LuAgTe2 (P3m1, no. 156), temperature: 300, bands: hse06, carriers: electrons, doping: 19 | strained cells' stresses (r2SCAN+rVV10) | longitudinal elastic constant cl (input to AMSET): 69 GPa
KSrBi (P4/nmm, no. 129) | r2SCAN+rVV10 | density: 4.13 g/cc | energy above the convex hull of competing phases: 55 meV per atom | cohesive energy of the solid: 2.63 eV atom⁻¹
Cs5Hg6Sn5F29 (P2/m, no. 10) | r2SCAN with independent particles and HSE06's gap | ion-clamped dielectric constant within the independent-particle approximation (IPA): 2.91 | polarization-dependent absorption edge shift: 1.84 eV | theoretical maximum solar cell efficiency for a film 500 nm thick: 1.0 % | linear absorption coefficient at a wavelength of 589 nm: 0.00 per μm
Ca4Pt3 (P4/mmm, no. 123) | PBEsol | density: 7.60 g/cc | total DOS at the Fermi energy: 0.35 per eV per atom
Zr2NbTc3 (P-3m1, no. 164) | r2SCAN+rVV10 | mean absorption cross section per unit volume of a small sphere in water at wavelengths from 700 to 1350 nm: 6.6 μm² per μm³ | mean absorption cross section per unit volume of a small sphere in water at wavelengths from 400 to 700 nm: 7.7 μm² per μm³
Ca2PdTiO6 (R3, no. 146) | r²SCAN | ε(0): 15.2
Al9BAsN9 (P3m1, no. 156) | HSE06 | calculated E_gap: 1.38 eV
KCa3(CO3)2F3 (P321, no. 150) | r²SCAN | density: 2.79 g/cc | cohesive energy of the solid: 5.55 eV atom⁻¹
Ti3As (Pm-3n, no. 223) | r²SCAN | largest atomic magnetic moment: 0.53 μB | spontaneous magnetization: 0.43 T | modulus of the electron spin polarization P(EF): 15 % | ferromagnetic stabilization energy relative to the lowest competing magnetic order: 7.4 meV per magnetic atom
LiMgPd2Sb2 (I-42d, no. 122) | r²SCAN | spectral width of the transparent region above the lowest plasmon frequency: 0.00 eV | energy width of the hyperbolic regime: 0.00 eV | metric chroma (C*): 71 | L*: 87 | a*: -2 | colour coordinate b*: 71
NaCa3SbTe5 (Cm) | HSE06 | HSE06 band gap: 1.90 eV
Ca3MgGe5O14 (P321, no. 150) | r²SCAN | ε∞: 3.26 | minimum optical vibrational frequency: 73 cm-1 | ω_max(Γ) with LO–TO splitting: 877 cm-1 | 1/ε∞ − 1/ε_0: 0.244
KCu3Te3 (Pm-3n, no. 223) | r2SCAN+rVV10 | formation energy: -0.32 eV atom⁻¹
BaSrO2 (R-3m) | r²SCAN | highest hole effective mass in any crystal direction: 2.019 m0 | splitting between the top two valence bands at the VBM: 0.03 eV
Na3AgHf2O6 (C2/m, no. 12) | r²SCAN | bulk modulus: 99 GPa
PbICl3 (C2/m) | r2SCAN+rVV10 | frequency of the lowest Γ-point optical mode: 28 cm-1 | ω_max(Γ) with LO–TO splitting: 280 cm-1
Li2GeSiO5 (Cm, no. 8) | r2SCAN+rVV10 | calculated E_gap: 4.31 eV
InNbS2 (R3m, no. 160) | r²SCAN | density: 5.35 g/cc | energy above the convex hull of competing phases: 30 meV per atom | cohesive energy of the solid: 4.70 eV atom⁻¹ | total DOS at the Fermi energy: 0.42 per eV per atom
YB2C2 (P4/mbm, no. 127) | r²SCAN | volume: 10.2 Å3/atom
Hf2BeSi (Amm2, no. 38) | r²SCAN | density: 10.08 g/cc | energy above the convex hull of competing phases: 6 meV per atom | cohesive energy of the solid: 5.98 eV atom⁻¹ | total DOS at the Fermi energy: 0.48 per eV per atom
ordered MnSe0.75S0.25 (R-3m, no. 166) | r2SCAN+rVV10 | calculated E_gap: 1.43 eV
TlAgSe (F-43m, no. 216) | r2SCAN, of the electrons alone, at long wavelengths | optical anisotropy Δn: 0.000 | index of refraction (n): 4.882
corderoite (Hg3S2Cl2) | r2SCAN+rVV10, averaged at 300 K | avg. mh*: 2.38 m0
Hf2InC MAX phase (P63/mmc) | r2SCAN+rVV10 | volume: 17.4 Å3/atom
Na2Cu2ZrS4 (C2/m, no. 12) | HSE06 | volume: 18.7 Å3/atom
ErNb3C4 (R-3m, no. 166) | PBEsol with the coupling to phonons | γ: 14.93 mJ/(mol K²)
BaMgPBr (P3m1) | evGW0 from r2SCAN | minimum direct band gap (evGW0): 3.53 eV
PON (P32, no. 145) | HSE06 | volume: 11.3 Å3/atom
Ag2GeS3 (Cmc21) | r2SCAN+rVV10 | formation energy: -0.28 eV atom⁻¹ [lab value: formation enthalpy -198 kJ/mol (298 K, EMF)]
GaGeSe (R-3m) | r2SCAN+rVV10 | density: 5.09 g/cc | energy above the convex hull of competing phases: 8 meV per atom | cohesive energy of the solid: 3.71 eV atom⁻¹
LiCaGe2 (Pnma, no. 62) | r2SCAN+rVV10, from the Fermi surface | average plasma frequency ωp: 2.83 eV
PbInSeBr (R3m) | r²SCAN | volume: 32.7 Å3/atom